Calculated properties

amorphous Zr2Al2O7, reaction Al-O + HCl → Al-Cl + H-O of one molecule with one Al-O bond, at one 1.74 Å bond picked for a low transition state, with the attacked Al bonded to 4 O, and the leaving O to 2 Al and 1 Zr at angles of 115° and 129° to the bond by r2SCAN+rVV10 (remark: this method missed its lab check on reaction energies; a learned potential made the glass; other bonds change too; the search is unsure in glasses with a metal; the molecule splits at another bond first; the attacked bond doesn't fully break) -> ΔGr (T = 25 °C, pi = 1 bar for every gas) 0.58 eV, ΔGr (T = 400 °C, pi = 1 bar for every gas) 1.20 eV, ΔGr (T = 900 °C, pi = 1 bar for every gas) 2.01 eV
In-Ga-Zn oxide (amorphous, 1:1:2 metal atomic ratio), In atom (bonded to 6 O; 3.86 Å from the defect) at an O vacancy holding one H (charge -1; as H on metal; the missing O was bonded to 2 In and 2 Zn; nearest metals Zn at 1.7 Å, Zn at 2.0 Å, In at 2.1 Å, In at 2.1 Å and In at 3.1 Å) by LAK on r2SCAN geometries (remark: such values missed their lab check, which had only other elements; a learned potential made the glass; it may ionize in a larger cell; metals trap two of the electrons, and in HSE06 such forms are almost never as stable as charge +1; the sign means little, as η is near 1) -> ¹¹⁵In quadrupole coupling C_Q (eQV_zz/h) 178 MHz
Ga-Zn-O in the amorphous phase (Ga:Zn at. ratio 1:1), O atom (bonded to 1 Ga and 3 Zn; 3.47 Å from the defect) at an O vacancy holding one H (charge +1; as H on metal; the missing O was bonded to 1 Ga and 3 Zn; nearest metals Zn at 2.0 Å, Zn at 2.0 Å, Ga at 2.1 Å, Zn at 2.1 Å and Ga at 3.2 Å) by r2SCAN meta-GGA (remark: such values missed their lab check; a learned potential made the glass) -> ¹⁷O quadrupolar coupling constant C_Q -2.44 MHz, quadrupolar asymmetry parameter ηQ 0.37
HfO₂:(Ca,W) in the polar Pca2₁ phase, on 6.25% and 6.25% of cation sites respectively, stress-free, one quasi-random Hf28Ca2W2O64 cell, single domain, axis 1 the long one and 3 along the polarization as counted from fluorite by r2SCAN+rVV10 (remark: not checked against measurements) -> elastic stiffness coefficient c11 (Voigt notation) 366 GPa, elastic stiffness coefficient c22 (Voigt notation) 390 GPa, elastic stiffness coefficient c33 (Voigt notation) 380 GPa, elastic stiffness coefficient c23 (Voigt notation) 127 GPa, elastic stiffness coefficient c13 (Voigt notation) 108 GPa, elastic stiffness coefficient c12 (Voigt notation) 140 GPa
α-Al₂O₃(0001) (hydroxylated, bridging OH: 15.3 nm⁻²), band of the bend of CH bonded to two C (mixed with the C-C stretch of CH bonded to two C; antisymmetric deformation of CH3 bonded to C; the highest in wavenumber of 7 such; one mode per cell) at the reacting site after the step O-H* + Hf(MeCp)2Me(OMe) → O-Hf(MeCp)2(OMe)* + CH4, 1.4 nm² cell by rev-vdW-DF2 (remark: such values missed their lab check in r2SCAN+rVV10; the product may have lower forms) -> vibrational frequency in the harmonic approximation 1384 1/cm
zinc-blende ZnSe [F4̄3m], zinc-site chromium, net spin 3 μB at charge +1 and 4 μB at charge 0 by HISS (remark: this method missed its lab check) -> ε(+/0) − Ev 0.32 eV, Ec − ε(+/0) 2.54 eV; vs lab value: ZnSe (F-43m): defect level above the valence band 0.44 eV (for Cr, single donor (0/+))
Ge(111) surface with each topmost Ge atom bonded to one H atom, etch step (*Ge)SiBr3 → *GeBr + SiBr2(g) (SiBr2 leaving), 1.25 nm² cell by RPBE//r2SCAN+rVV10 (remark: r2SCAN+rVV10 missed its lab check on barriers; the saddle may be that of another motion) -> E_act 1.47 eV, reverse barrier from the adsorbed products 0.39 eV, effective activation energy Ea,eff (largest rise from any state to any subsequent state, desorption included) 1.47 eV
aqueous conversion of [Pb(C2H3N3)2(H2O)3]²⁺ (roughly square pyramidal, singlet, ligand bound by 2 ring N, protonated at ring N ×2) to [Pb(C2H3N3)2(H2O)]²⁺ (trigonal pyramidal, singlet, ligand bound by 2 ring N, protonated at ring N ×2), balanced by liquid water; ligand, in any protonation state: 1,2,4-triazole by ωB97M-V/SMD//B3LYP-D4 with no outer waters (remark: not checked against measurements) -> ΔG° at 25 °C -4.4 kJ/mol
Ti3SiC2 [P63/mmc], O migration by the interstitial mechanism, at rest O takes a site of C and pushes that atom out, in the fastest direction, within the (001) plane, under 1 bar each of H2O and H2, as if the solution stayed dilute and no compound formed by RPBE + harmonic transition-state theory on rescaled r2SCAN geometries and vibrations (remark: not checked against measurements; the lowest interstitial has a host atom off its site, which may take a high barrier to reach; reaching this path from the most stable site may cost more) -> log10 permeability in atoms/(m·s) at 100 °C 4.7, log10 permeability in atoms/(m·s) at 400 °C 11.7, log10 permeability in atoms/(m·s) at 800 °C 15.1
the reaction CHNH2* → CHNH* + H* on Al-terminated NiAl(100) by r2SCAN+rVV10//rev-vdW-DF2 (remark: the same calculation in rev-vdW-DF2 missed its lab check) -> activation energy (Ea) relative to the adsorbed reactant state 1.02 eV
4H-silicon carbide [P6₃mc], titanium-chlorine pair (Ti_Si–Cl_C), 4H polytype, charge 0, spin 1/2, on the quasi-cubic site of C and the quasi-cubic site of Si, about Cs symmetry by HSE06 hybrid DFT (remark: the ground state is unsure) -> net spin magnetization summed over all C sites 0.10 electrons, net spin magnetization summed over all Cl sites 0.03 electrons, net spin magnetization summed over all Si sites 0.10 electrons, net spin magnetization summed over all Ti sites 0.77 electrons
a-SiO₂-coated MoS₂ monolayer, O atom (bonded to 3 Si at 1.76 to 1.80 Å; 4.4 Å from the defect's centre; 5.5 Å into the amorphous SiO2 from the interface) at an O vacancy (charge +2; 1.8 Å into the amorphous SiO2 from the interface) in a stack by r2SCAN ΔSCF on HSE06+D3(BJ) geometries (remark: atoms' shifts narrowly missed their lab check; one small model of the interface; includes a wider rearrangement of the stack) -> O 1s core-level shift relative to the same atom in the defect-free structure 3.26 eV
nitrogen vacancy with an added hydrogen atom near the interface of Al₂O₃ deposited on GaN(0001), 1.5 Å into the GaN from interface 1, the Ga face, (0001), of GaN against Al2O3 by HSE06 hybrid DFT (remark: one site in one model; the passivant doesn't stay bonded at the defect; its depth differs with its charge; this method missed its lab check) -> isotropic HFCC (69Ga) of the atom with the largest spin population, charge state +3 940.9 MHz
additional Cl atom in a-W₂N, in one cell, at the highest saddle of the easiest endless path, with nearby atoms W 2.38, W 2.39, W 2.46, N 2.54, N 2.58, N 2.63, W 2.84, W 2.89, W 2.97 Å away by r2SCAN meta-GGA (remark: a learned potential made the glass) -> atoms-in-molecules (AIM) net charge on the Cl atom -0.68 e, approximate partial volume of Cl 16.7 Å³, largest displacement of any host atom (here N) 1.79 Å
bare Si(111), with adatoms and rest atoms (2×2), C atom (bonded to H and 2 C; C-C 1.34 to 1.48 Å; one of 2 alike) of intact adsorbed aniline, coverage 0.65 per nm² by r2SCAN ΔSCF on r2SCAN+rVV10 geometries (remark: the real surface's full reconstruction is left out; less sure, as electrons probably drifted into a level that the hole pulls down) -> C 1s BE (vs. E_vac of the adsorbate-free surface, one-point calibration to experiment) 288.84 eV
zinc-blende gallium arsenide, gallium-site hafnium, neutral, 1 unpaired electron by r2SCAN + T-matrix and Boltzmann transport (remark: this method missed its lab check; leaves out scattering by the defect's spin or reorientation; the force constants are rough; sensitive to a small gap between the defect's levels) -> defect density required to reduce the lattice thermal conductivity by 10% at room temperature 5e+18 cm^-3, defect density required to reduce the lattice thermal conductivity by 50% at room temperature 1e+20 cm^-3
the reaction CH3C(CH)N* → CH2C(CH)N* + H* on Al/Cu-terminated θ-CuAl2(101) by harmonic transition-state theory on RPBE//rev-vdW-DF2 (remark: the surface itself rearranges) -> log₁₀ of the forward rate constant kf (s⁻¹) at 200 °C -0.6, log₁₀ of the forward rate constant kf (s⁻¹) at 300 °C 1.6, log₁₀ of the forward rate constant kf (s⁻¹) at 400 °C 3.3, log10(k_rev/s⁻¹) at 300 °C, per site at unit coverages 6.2
wurtzite ZnO with Ca on 8.33% of the cation sites, (0001) film at +3% biaxial strain, one quasi-random Zn44Ca4O48 cell, uniform polarization reversal through the layered hexagonal structure by DFT (PBEsol) (remark: not checked against measurements) -> energy barrier for polarization reversal 100.5 meV per formula unit, energy of the switched state referenced to the as-built state, dopants staying on the same sites 0.0 meV per formula unit, Ps = ΔP/2 along the c axis 67.8 μC/cm²
ferroelectric orthorhombic zirconia, iron interstitial by DD-RSH-CAM (remark: a lower state may be missing; less sure for a partly filled d or f shell; a charge may not be stable; this method missed its lab check) -> ε(+/0) − Ev 5.36 eV, Ec − ε(+/0) 1.11 eV, ε(0/-) − Ev 5.60 eV, Ec − ε(0/-) 0.88 eV, ε(-/2-) − Ev 5.61 eV, Ec − ε(-/2-) 0.87 eV
disilicon dinitride oxide, lattice Si atom given an initial recoil energy, sinoite structure, axes c < b < a, bonded to 3 N and 1 O, 200-atom cell at 0 K, kicked along [-0.32 1 -0.84], 36° from pointing at a bonded neighbour, on a line that passes 1.0 Å from the O atom 3.6 Å ahead, one trajectory after a recoil of 61.6 eV by r2SCAN molecular dynamics -> closest approach between any oxygen atom and any silicon atom in the cell 1.38 Å, minimum Si–Si pair separation r_min attained in the simulation box 1.74 Å
Ga₂O₃ in the amorphous phase, O atom (bonded to 3 Ga; 1.54 Å from the defect) at interstitial H (charge +1; as a hydroxyl; nearest metals Ga at 2.3 Å, Ga at 2.4 Å, Ga at 2.4 Å, Ga at 2.5 Å and Ga at 2.9 Å) by LAK on r2SCAN geometries (remark: such values missed their lab check; a learned potential made the glass) -> ¹⁷O quadrupolar coupling constant C_Q 3.02 MHz
In-Ga-Zn oxide (amorphous, 10:1:1 metal atomic ratio), O atom (bonded to 3 In and 1 Zn at 1.95 to 2.52 Å), defect-free, quenched sample 5 by LAK on r2SCAN geometries (remark: such values missed their lab check; a learned potential made the glass) -> ¹⁷O quadrupolar coupling constant C_Q -2.72 MHz
Ta2AlC [P63/mmc], Sn migration by the interstitial mechanism by RPBE on r2SCAN geometries (remark: not checked against measurements) -> barrier to migration parallel to the (001) plane 1.05 eV, upper bound on the migration barrier for three-dimensional diffusion 10.20 eV, highest saddle-point energy along the Sn diffusion path relative to bulk Sn 3.91 eV
zinc-blende SiGe, zinc interstitial, an ordered alloy, charge +1, spin 1/2, about Td symmetry, nucleus: Zn with 4 Si at 2.50 Å and 6 Ge at 2.83 Å, part of the defect and with the most spin by DD-PBE0 on HSE06 geometries (remark: the isotropic part lacks core polarization) -> isotropic hyperfine coupling constant of ⁶⁷Zn 739 MHz, ⁶⁷Zn dipolar hyperfine coupling T (A∥ = a_iso + 2T) 0.00 MHz